First-principles data

Within DFT-PBEsol, B4 magnesium selenide is found to have an average volume per atom of 26.1 Å3/atom.
Within DFT-PBE, Ba2Sr2TeSe3 (P4/mmm, tetragonal) (1:1 superlattice) is found to have an average volume per atom of 36.1 Å3/atom.
HfZrCN (P3m1, trigonal) (1:1 superlattice) was studied in DFT-PBE, where its average volume per atom equals 12.4 Å3/atom.
Li4GaBSb2 (R-3m) (1 + 1 superlattice) was studied in DFT-PBE, where its average volume per atom equals 17.3 Å3/atom.
L10 PdPt (1:1 superlattice) was studied in DFT-PBEsol, where its average volume per atom equals 14.7 Å3/atom.
AlInGa2As4 (P-4m2, tetragonal) (1:1 superlattice) was studied in GFN1-xTB (tight binding), where its average volume per atom equals 23.9 Å3/atom.
Within PW91, ordered TaSi0.5Ge0.5 (Pmm2, orthorhombic) is found to have an average volume per atom of 16.7 Å3/atom.
ordered Si0.5Ge0.5 (Pmma, orthorhombic) (4:4 superlattice) was studied in SevenNet-0 (machine-learned potential), where its average volume per atom equals 21.9 Å3/atom.
Within DFT-PBEsol, MnNi3Al2Zn2 (P4/mmm) (4 + 4 superlattice) is found to have an average volume per atom of 11.9 Å3/atom.
CaLaPbSn5 (Pmm2, orthorhombic) (3:3 superlattice) was studied in PET-OMat-S (machine-learned potential), where its average volume per atom equals 28.1 Å3/atom.
Within DFT-PBE, TaAgS2 (P63mc, hexagonal) is found to have an average volume per atom of 18.3 Å3/atom.
TiMoSiGe (P3m1) (1 + 1 superlattice) was studied in PET-OMAD-S (machine-learned potential), where its average volume per atom equals 15.2 Å3/atom.